DFT results

When Ruddlesden–Popper NaPrTiO4 is calculated with hybrid DFT (HSE06) (remark: 4f levels left out), the calculated lowest direct bandgap is 4.36 eV. When Ca2Fe3O8 (C2) is calculated with r2SCAN+U, the cell volume per atom is 12 A^3/atom. We ran DFT (r2SCAN) on orthorhombic ScCr2B4 (Immm) (spin polarization neglected) and found that its cell volume per atom is 9 A^3/atom. When CuBeInS3 (P61) is calculated with hybrid DFT (HSE06), the calculated lowest direct bandgap is 2.26 eV. We ran DFT (r2SCAN) on K8Cu3O8 (P-1) and found that its mass per unit volume is 3.30 g/cm3, its energy relative to the most stable decomposition products is 21 meV/atom and its cohesive energy is 3.35 eV/atom. We ran hybrid DFT (HSE06) on monoclinic TlPbO2Cl (C2/m) and found that its calculated lowest direct bandgap is 3.11 eV, its mass per unit volume is 7.60 g/cm3 and its energy relative to the most stable decomposition products is -7 meV/atom. We ran DFT-PBE on orthorhombic LiMnFeO4 (Imma) and found that its cell volume per atom is 10 A^3/atom. When tetragonal Li3Ni2Sb2 (I-42d) is calculated with DFT (r2SCAN), the ΔE_f is -0.4 eV/atom. When monoclinic Ag2SnTe2 (P2/c) is calculated with r2SCAN+rVV10, the ΔE_f is -0.1 eV/atom. When CsCl-type ZrRu is calculated with DFT (r2SCAN), the net magnetic moment μ is 0.0 μB/atom. We ran hybrid DFT (HSE06) on LaAuO2 (R-3m) and found that its calculated band gap E_g is 3.7 eV. We ran DFT (r2SCAN) on orthorhombic Sc3Ni2Si (Cmcm) and found that its mass per unit volume is 4.56 g/cm3, its energy relative to the most stable decomposition products is 57 meV/atom, its cohesive energy is 4.93 eV/atom and its DOS at the Fermi level is 0.69 per eV per atom. We ran DFT (r2SCAN) on Ca2MnMoO6 (R3) and found that its cell volume per atom is 12 A^3/atom. When orthorhombic Mg3SbAs (I212121) is calculated with r2SCAN+rVV10, the cell volume per atom is 26 A^3/atom. We ran DFT (r2SCAN) on tetragonal ScIr2Si2 (I4/mmm) and found that its cell volume per atom is 16 A^3/atom. We ran rev-vdW-DF2 on tetragonal TlCl2 (I41/a) and found that its net magnetic moment μ is 0.0 μB/atom. When SrRu6As4 (P-6m2) is calculated with DFT-PBE, the cell volume per atom is 16 A^3/atom. We ran DFT-PBE on orthorhombic LaRhZn (Pnma) and found that its net magnetic moment μ is 0.0 μB/atom. We ran r2SCAN+rVV10 on RhO(OH) (Fdd2) and found that its ΔE_f is -1.1 eV/atom. When monoclinic Gd2Cr2C3 (C2/m) is calculated with DFT (r2SCAN), the net magnetic moment μ is 1.8 μB/atom. We ran DFT (r2SCAN) on tetragonal copper monoxide (P42/mmc) and found that its net magnetic moment μ is 0.0 μB/atom. We ran optB86b-vdW on HgCdF4 (Pmc21) and found that its mass per unit volume is 8.46 g/cm3 and its energy relative to the most stable decomposition products is 12 meV/atom. We ran DFT-PBE on ZrCo3Be2 (P6/mmm) and found that its mass per unit volume is 6.93 g/cm3, its cohesive energy is 5.11 eV/atom and its DOS at the Fermi level is 1.03 per eV per atom. We ran hybrid DFT (HSE06) on orthorhombic TlInO2F2 (F222) and found that its calculated lowest direct bandgap is 1.77 eV.